Simulation summary

SnIn3La2 (space group Cm, monoclinic)
functional: r2SCAN+SOC
near-Fermi-level density of states (DOS, window half-width ≈ 0.2 eV): 0.606 states/eV per atom

AlFe3Ge2 (space group Cmmm, orthorhombic)
functional: HSE06 hybrid DFT
computed E_g: 0.00 eV

ordered Al0.5In0.5P0.5Sb0.5 (space group Cm, monoclinic)
functional: BLYP
remark: doubtful: it includes the strain energy of another functional's geometry
ΔH_f: -0.39 eV/atom

CaB2S4 (space group Cccm)
functional: DFT (PBEsol)
electron effective mass: 0.59 m₀

Pt2TiSe3Te3 (space group P3m1, trigonal), lattice fixed to that of HfPt2Se3Te3
functional: r2SCAN+D3(BJ)
softest optical mode frequency at q = 0 (negative if unstable): 22.00 cm-1

thortveitite (scandium disilicate), under uniaxial strain of -0.5% in the [001] direction
functional: optB86b-vdW
computed E_g: 4.38 eV

Pb4SnTe5 (space group I4/mmm)
functional: r2SCAN meta-GGA
computed direct band gap: 0.771 eV
lab value: Pb0.8Sn0.2Te (alloy, Fm-3m): band gap = 0.21 eV (300 K, p-type, electrolyte contact, near-surface region, capacitance-voltage extrapolation)

RhPtAl2 (space group Pmmm)
functional: DFT (PBEsol)
softest optical mode frequency at q = 0 (negative if unstable): 96.28 cm-1

YScO3 (space group R-3, rhombohedral)
functional: DFT (PBEsol)
mean atomic volume: 12.9 Å3/atom

ordered GeSe0.25Te0.75 (space group P4/mmm, tetragonal)
functional: DFT (PBEsol)
Voigt–Reuss–Hill shear modulus: 41.13 GPa
E_VRH: 99.47 GPa
second-order elastic constant C11: 108.5 GPa
second-order elastic constant C12: 60.13 GPa
second-order elastic constant C13: 2.70 GPa
second-order elastic constant C33: 164.8 GPa

In2CuAsSe2 (space group I-4m2, tetragonal)
functional: r2SCAN meta-GGA
cell parameter a: 4.211 Å
c-axis lattice parameter: 17.52 Å
calculated density: 5.623 g/cc
average nearest-neighbour interatomic distance: 2.530 Å
minimum first-shell coordination distance d_min of In: 2.619 Å
first-shell In bond distance (max.): 2.638 Å

InNi2Ti (space group Fm-3m, cubic)
functional: HSE06 hybrid DFT
near-Fermi-level density of states (DOS, window half-width ≈ 0.2 eV): 0.623 states/eV per atom
⟨v_F⟩: 3.697 10⁵ m/s